PBEsol gives Ti2ZrBa3O9 [Cmm2] (at 2.5 GPa) an electron effective mass of 0.60 m_e.
r2SCAN+D3(BJ) gives GaScTe3 [P3m1] (remark: doubtful: the gap is so narrow that the bands may be crossed or inverted) a computed band gap of 0.1 eV.